SiC (P63mc), P on Si's site at the Si core of the Frank partial of vacancy type, 4H polytype, Burgers vector 1/4[0001], line along ⟨11-20⟩, fault plane (0001), lowest core structure found, one defect per 12.3 Å of line
functional: HSE06 on r²SCAN geometries
remark: the same calculation in r2SCAN missed its lab check in Si
defect–dislocation binding energy for q = +1, positive for attraction: 0.74 eV

cubic InP (indium phosphide) (F$\bar{4}$3m), Cd_In at the In core of the 30° Shockley partial dislocation, Burgers vector 1/6⟨112⟩, line along ⟨110⟩, glide plane (111), core structure: glide set, with its core atoms paired along the line, one defect per 16.7 Å of line
functional: DFT (r2SCAN)
remark: this method missed its lab check in Si; includes the potential of a charged line, which depends on the cell
dislocation binding energy for a Fermi level 0.56 eV above the valence band maximum, positive if attractive: 0.87 eV
dislocation binding energy for a Fermi level 1.01 eV above the valence band maximum, positive if attractive: 0.02 eV